[PBE+D3(BJ)] GaAlN2 (space group P3m1): energy relative to the Pmn21 structure = 3.89 meV/atom